DFT results

DFT (PBEsol) gives neutral V_Cu in Rh2CuSe4 in I41/amd (28-atom simulation cell, with respect to the elemental phases) a formation energy E_f of 0.7 eV.

DFT (PBEsol) gives a (001) slab of ordered SrHf0.5Zr0.5O3 in P21/c (film 8.8 angstroms in thickness) a VBM depth below vacuum of 5.8 eV.

Experimentally, bulk AlP (zincblende, F-43m) has a band gap of 2.45 eV (298 K, indirect). HSE03 predicts that the (110) surface of zinc-blende AlP in F-43m (5.8 Å film) has a computed energy band gap of 0.9 eV.

Experimentally, bulk SiC (6H, P63mc) has a band gap of 2.9 eV (298 K). r2SCAN meta-GGA gives the (11-20) surface of SiC in R-3m (7.7 Å film) a computed energy band gap of 0.0 eV.

DFT (PBEsol) gives a (010) slab of Mo5Nb in Cmmm (film 8.9 angstroms in thickness) a N(E) within ~0.2 eV of EF of 0.864 states/eV per atom.

rev-vdW-DF2 predicts that GeSiO3 in R-3 has a lattice parameter a of 4.666 Å, a c-axis length of 19.68 Å, a density of 3.993 g/cc, an average nearest-neighbor distance of 1.827 Å and a mean interlayer distance of 6.561 Å.

PW91 gives MgHf2N3I in P4/mmm a N(E) within ~0.4 eV of EF of 0.210 states/eV per atom.

r2SCAN meta-GGA gives the (111) surface of Ru2P in Fm-3m (15.8 Å film) a N(E) within ~0.2 eV of EF of 1.167 states/eV per atom.

PET-OMAD-S (machine-learned potential) gives a (11-20) slab of Ti2CN in R-3m (film 8.9 angstroms in thickness) a γ_surf of 3.5 J/m².

PBE+D3(BJ) gives a sheet of BiSbSe3 in R3m (2 layers) an average nearest-neighbor distance of 2.859 Å, an out-of-plane distance between the outermost atoms of 16.43 Å and a mean interlayer distance of 9.475 Å.

DFT (PBE) predicts that Mg3SbAsP4 in P-43m (remark: doubtful: it includes the strain energy of another functional's geometry) has a Mg3Sb2P4–Mg3As2P4 mixing energy (P-43m endmembers as reference) of -39.41 meV per atom.

PBE+D3(BJ) gives Ga4TeSeS2 in P3m1 a lattice parameter a of 3.776 Å and a c-axis length of 15.85 Å.